DFT results

According to ωB97M-V//PBE0-D3(BJ), gaseous CrCp2 (remark: a ground state's spin is unsure) has a ground-state spin multiplicity of 3.
According to ωB97M-V//ωB97X-D3(BJ), gaseous MoCl(NH2)⁻ (anion of: amidochloromolybdenum) (remark: a ground state's spin is unsure) has a ground-state spin multiplicity of 6.
At the ωB97M-V//ωB97X-D3(BJ) level, gaseous W(CO)(NH3) (name: ammine(carbonyl)tungsten) shows a ground-state spin multiplicity of 5.
At the ωB97M-V//PBE0-D3(BJ) level, gaseous RhCp(vtms)(CO) (vtms: vinyltrimethylsilane) shows a ground-state spin multiplicity of 1.
At the ωB97M-V//ωB97X-D3(BJ) level, gaseous FeMe⁻ (anion of: methyliron) shows a ground-state spin multiplicity of 5.
At the ωB97M-V//ωB97X-D3(BJ) level, gaseous Zr(OtBu)3⁻ (anion of: tris(tert-butoxo)zirconium) shows a ground-state spin multiplicity of 1.
According to ωB97M-V//ωB97X-D3(BJ), gaseous Co(OMe)2⁻ (anion of: dimethoxocobalt) has a ground-state spin multiplicity of 3.
At the ωB97M-V//PBE0-D3(BJ) level, gaseous WOCl3 shows a ground-state spin multiplicity of 2.
According to ωB97M-V//ωB97X-D3(BJ), gaseous Bi(SH) (name: (sulfanyl)bismuth) has a ground-state spin multiplicity of 3.
At the ωB97M-V//ωB97X-D3(BJ) level, gaseous RuMeF⁺ (cation of: fluoro(methyl)ruthenium) shows a ground-state spin multiplicity of 4.
According to ωB97M-V//PBE0-D3(BJ), gaseous InMe has a ground-state spin multiplicity of 1.
According to ωB97M-V//PBE0-D3(BJ), gaseous CuF2 has a ground-state spin multiplicity of 2.
According to ωB97M-V//ωB97X-D3(BJ), gaseous NbO(OMe) (name: methoxooxoniobium) has a ground-state spin multiplicity of 3.
According to ωB97M-V//PBE0-D3(BJ), gaseous Si(OH)3 has a ground-state spin multiplicity of 2.
According to ωB97M-V//ωB97X-D3(BJ), gaseous WCpH (name: (cyclopentadienyl)hydridotungsten) has a ground-state spin multiplicity of 3.
According to ωB97M-V//ωB97X-D3(BJ), gaseous Co(OSi(OH)3)Cp has a ground-state spin multiplicity of 4.
At the ωB97M-V//ωB97X-D3(BJ) level, gaseous Rh(CO)⁻ (anion of: carbonylrhodium) shows a ground-state spin multiplicity of 1.
At the ωB97M-V//PBE0-D3(BJ) level, gaseous AsH2 shows a ground-state spin multiplicity of 2.
At the ωB97M-V//ωB97X-D3(BJ) level, gaseous NbBr4 shows a ground-state spin multiplicity of 2.
According to ωB97M-V//ωB97X-D3(BJ), gaseous SnMe(NMe2)2⁺ (cation of: bis(dimethylamido)(methyl)tin) has a ground-state spin multiplicity of 1.
According to ωB97M-V//ωB97X-D3(BJ), gaseous SiMeEt (name: ethyl(methyl)silicon) has a ground-state spin multiplicity of 1.
At the ωB97M-V//PBE0-D3(BJ) level, gaseous Ge(NH2)2 shows a ground-state spin multiplicity of 1.
At the ωB97M-V//ωB97X-D3(BJ) level, gaseous Ta(SH)2⁻ (anion of: bis(sulfanyl)tantalum) (remark: a ground state's spin is unsure) shows a ground-state spin multiplicity of 3.
According to ωB97M-V//ωB97X-D3(BJ), gaseous MoI5⁻ (anion of: molybdenum pentaiodide) has a ground-state spin multiplicity of 3.
According to ωB97M-V//PBE0-D3(BJ), gaseous Ir(CO)3 has a ground-state spin multiplicity of 2.
According to ωB97M-V//ωB97X-D3(BJ), gaseous IrCl3 has a ground-state spin multiplicity of 3.
At the ωB97M-V//ωB97X-D3(BJ) level, gaseous AlMe(dmae)⁻ (anion of: (2-dimethylaminoethoxo)(methyl)aluminium) shows a ground-state spin multiplicity of 1.
At the ωB97M-V//ωB97X-D3(BJ) level, gaseous CrOCl2⁻ (anion of: dichlorooxochromium) shows a ground-state spin multiplicity of 4.
According to ωB97M-V//ωB97X-D3(BJ), gaseous Au(PH3)⁺ (cation of: (phosphine)gold) has a ground-state spin multiplicity of 1.
At the ωB97M-V//ωB97X-D3(BJ) level, gaseous RuCl(NH2) (name: amidochlororuthenium) shows a ground-state spin multiplicity of 5.
At the ωB97M-V//ωB97X-D3(BJ) level, gaseous InH(NH2)⁻ (anion of: amidohydridoindium) (remark: a structure keeps a stray imaginary mode) shows a ground-state spin multiplicity of 1.
At the ωB97M-V//ωB97X-D3(BJ) level, gaseous MnBr(CO)2⁻ (anion of: bromodicarbonylmanganese) (remark: a ground state's spin is unsure; spin-contaminated) shows a ground-state spin multiplicity of 4.